ordered In$_{0.75}$Ga$_{0.25}$N (P6$_3$mc) by vdW-DF-cx (remark: doubtful: it includes the strain energy of another functional's geometry) => relative energy E$_{rel}$ (reference: Pm structure) -16.51 meV/atom
ordered Si$_{0.5}$Ge$_{0.5}$ (P6$_3$/mmc) by MACE-MPA-0 (machine-learned potential) => relative energy E$_{rel}$ (reference: Pm structure) 342.7 meV/atom